SrAg<sub>2</sub>Al<sub>5</sub> (Immm, no. 71), Au-on-Ag substitution (AuAg), 1 of 8 replaced
functional: DFT (PBEsol)
substitution energy: -1.02 eV